Q: What does PBE give for the (010) surface of AuAlAsBr (Cc) (9.1 Å film)?
A: The ionization energy is 5.32 eV.

Q: What does HSE06 give for a Te_Se⁰ center (3-fold site) in a sheet of ordered Bi2Te1.5Se1.5 (20 atoms per supercell) (remark: doubtful)?
A: The ionization energy is 6.03 eV.

Q: What does LDA give for a 2D sheet of ordered As2Se2.5S0.5 (remark: doubtful: it relaxed to a cell whose proportions differ from the given one's by over 8%)?
A: The ionization energy is 5.11 eV.

Experiment gives InSb (F-43m) an ionisation energy of 4.9 eV.
Task: estimate the WC result for a (10-10)-oriented wurtzite InSb surface (P63mc) (4.0 Å thick).
Answer: ionization energy 4.83 eV

Experiment gives SiO2 (amorphous) an ionisation energy of 9.4 eV.
Task: estimate the PBEsol result for a (0001)-oriented alpha-quartz SiO2 surface (P3221) (5.5 Å thick).
Answer: ionization energy 8.25 eV

Q: What does PBEsol give for a (110)-oriented zinc-blende AlP surface (5.8 Å thick)?
A: The ionization energy is 5.59 eV.

Task: estimate the HSE06@PBE result for a 2D sheet of BiSbSeTe2 (C2/m) (N = 2 layers).
Answer: ionization energy 4.97 eV

Task: estimate the HSE06 result for the (11-20) surface of rhombohedral Al4C3 (R-3m) (6.7 Å film).
Answer: ionization energy 5.24 eV

Task: estimate the HSE06@PBE result for a 2D sheet of ordered WS1.5Se0.5 (Pm) (N = 3 layers) (remark: doubtful).
Answer: ionization energy 5.44 eV

Task: estimate the PBE+D3(BJ) result for a (110)-oriented zinc-blende BP surface (F-43m) (6.4 Å thick).
Answer: ionization energy 5.82 eV

Task: estimate the r²SCAN result for the (110) surface of rock-salt CaSe (Fm-3m) (12.5 Å film).
Answer: ionization energy 4.59 eV

Q: What does PBE+D3(BJ) give for the (010) surface of Ga2AlAs3 (Imm2) (6.0 Å film)?
A: The ionization energy is 5.17 eV.